Calculated properties

crystal & symmetry & system & functional & remark & net spin moment of the cell [μB] & largest spin moment on one atom [μB] \\
\hline
BaSi4O9 & P-6c2 & Ir substituting for Si (4-fold site), 1 in 8 & DFT (r2SCAN) & - & 1 & 0.406 \\
monazite-type LaVO₄ & - & substitutional indium impurity at the vanadium site, 25% In-doped & PBEsol+U & doubtful: the moment doesn't fit the electron count, so bands are partly filled on this k-mesh & 0.945 & 0.647 \\
CuO & No. 131 & substitutional vanadium impurity at the copper site, site fraction 1/16 & hybrid DFT (HSE06) & - & 2 & 1.855 \\
RbNaS & No. 129 & substitutional lead impurity at the sodium site, site fraction 1/8 & LAK & - & 1 & 0.233 \\
Ga₃AlPAs₃ & No. 25 & neutral gallium on the phosphorus site, calculated in a cell of 32 atoms & DFT (r2SCAN) & doubtful & 0.296 & 0.050 \\
GaTaO₄ & No. 30 & neutral gallium on the tantalum site, calculated in a cell of 24 atoms & DFT (PBEsol) & - & 2 & 0.375 \\
Ca₂ScBiO₆ & No. 14 & substitutional tin impurity at the bismuth site, site fraction 1/4 & r2SCAN+D3(BJ) & - & 1 & 0.166 \\
CaMn₂I₆ & No. 162 & substitutional sulfur impurity at the iodine site, site fraction 1/18 & DFT (r2SCAN) & - & 29 & 4.635 \\